{"compound": "tetragonal CoCr5S8", "space_group": "I-4m2", "system": "transition: Curie", "method": "r2SCAN fit to orders, Monte Carlo", "Curie temperature from energy mapping [K]": 369}
{"compound": "RuV2O6", "space_group": "P42/mnm", "system": "transition: Curie", "method": "r2SCAN+U fit to orders, Monte Carlo", "Curie temperature from energy mapping [K]": 105}
{"compound": "trigonal Mn2VF6", "space_group": "P312", "system": "transition: Curie", "method": "r2SCAN+U fit to orders, Monte Carlo", "Curie temperature from energy mapping [K]": 65}
{"compound": "monoclinic CrTiF5", "space_group": "C2/c", "system": "transition: Curie", "method": "r2SCAN fit to orders, Monte Carlo", "Curie temperature from energy mapping [K]": 37, "experiment": "Curie temperature = 26 K (magnetic measurements)"}
{"compound": "V2O3F", "space_group": "Amm2", "system": "transition: Curie", "method": "r2SCAN+U fit to orders, Monte Carlo", "Curie temperature from energy mapping [K]": 218}
{"compound": "MnF3", "space_group": "C2/c", "method": "r2SCAN+U fit to orders, Monte Carlo", "Curie temperature from energy mapping [K]": 144}
{"compound": "rhombohedral ZnFe2O4", "space_group": "R3m", "system": "transition: Curie", "method": "r2SCAN+U fit to orders, Monte Carlo", "Curie temperature from energy mapping [K]": 317, "experiment": "ZnFe2O4 (spinel, Fd-3m): Curie temperature = 60 °C (rapidly quenched; otherwise nonmagnetic)"}
{"compound": "triclinic MnV3O6", "space_group": "P1", "system": "transition: Curie", "method": "r2SCAN+U fit to orders, Monte Carlo", "Curie temperature from energy mapping [K]": 162}
{"compound": "NiMnTiO4", "space_group": "Imma", "system": "transition: Curie", "method": "r2SCAN+U fit to orders, Monte Carlo", "Curie temperature from energy mapping [K]": 72}
{"compound": "tetragonal Na3Fe5O8", "space_group": "P-4", "system": "transition: Curie", "method": "r2SCAN+U fit to orders, Monte Carlo", "Curie temperature from energy mapping [K]": 531}
{"compound": "Mn2VO6", "space_group": "P42/mnm", "system": "transition: Curie", "method": "r2SCAN+U fit to orders, Monte Carlo", "Curie temperature from energy mapping [K]": 153}
{"compound": "orthorhombic Fe2VO4", "space_group": "Imma", "system": "transition: Curie", "method": "r2SCAN+U fit to orders, Monte Carlo", "Curie temperature from energy mapping [K]": 376, "experiment": "Fe2VO4 (spinel, Fd-3m): Curie temperature = 440 K"}
{"compound": "MnTi3O6", "space_group": "P1", "system": "transition: Curie", "method": "r2SCAN+U fit to orders, Monte Carlo", "Curie temperature from energy mapping [K]": 74}
{"compound": "CrOCl", "space_group": "Pmmn", "method": "r2SCAN+U+rVV10 fit to orders, Monte Carlo", "Curie temperature from energy mapping [K]": 55}
{"compound": "tetragonal Ac2NiMnO6", "space_group": "I4/m", "system": "transition: Curie", "method": "r2SCAN+U fit to orders, Monte Carlo", "Curie temperature from energy mapping [K]": 321}
{"compound": "LuTiO3 perovskite", "method": "r2SCAN fit to orders, Monte Carlo", "Curie temperature from energy mapping [K]": 143}
{"compound": "monoclinic BiMnO3", "space_group": "C2/c", "system": "transition: Curie", "method": "r2SCAN+U fit to orders, Monte Carlo", "Curie temperature from energy mapping [K]": 393, "experiment": "Curie temperature = 102 K (monoclinic perovskite)"}
{"compound": "Sr3Fe3O8", "space_group": "Cm", "system": "transition: Curie", "method": "r2SCAN fit to orders, Monte Carlo", "Curie temperature from energy mapping [K]": 567}
{"compound": "monoclinic NaCuFe2S4", "space_group": "Pc", "system": "transition: Curie", "method": "r2SCAN fit to orders, Monte Carlo", "Curie temperature from energy mapping [K]": 1018}
{"compound": "monoclinic CoFe4GaO8", "space_group": "P2/m", "system": "transition: Curie", "method": "r2SCAN+U fit to orders, Monte Carlo", "Curie temperature from energy mapping [K]": 196}